the aqueous cleavage of the Si-N bond of Si(OH)3-NHBH2 (a cluster model of SiBN) by H3PO4, 3 further explicit waters, etchant at 1 mol/L, direct path with no adduct by ωB97M-V/SMD//B3LYP-D4 (remark: this method missed its lab check; ωB97M-V's Si-N barriers are far below those from measured etch rates) -> gas-phase electronic part of the Gibbs energy barrier at 25 °C -46.2 kJ/mol, continuum solvation part of the Gibbs energy barrier at 25 °C 74.3 kJ/mol, zero-point part of the Gibbs energy barrier at 25 °C 13.7 kJ/mol, thermal enthalpy part of the Gibbs energy barrier at 25 °C -2.8 kJ/mol, entropic (-TΔS) part of the Gibbs energy barrier at 25 °C 60.4 kJ/mol